{"formula": "O-deficient site (V_O) with 2 H added, close to the a-La₂O₃/a-SiO₂ interface", "case": "depth in a-La₂O₃ = 0.5 Å, relative to interface 1", "xc": "DFT-r2SCAN", "remark": "one site in one model; a metastable level in HSE06; its depth differs with its charge; the same calculation in HSE06 missed its lab check", "defect level (+1/0) above EV of a-La₂O₃ [eV]": 1.43}
{"formula": "hydrogen interstitial near the heterointerface of an amorphous La₂O₃ film on amorphous HfO₂", "case": "distance to interface 1 = 0.7 Å, in a-La₂O₃, CN(O) = 1 at q = +1, CN(Hf) = 1 and CN(La) = 2 at q = -1", "xc": "HISS", "remark": "one site in one model; not converged with the cell's size; its depth differs with its charge; the same calculation in HSE06 missed its lab check", "defect level (+1/-1) above EV of a-La₂O₃ [eV]": 3.33}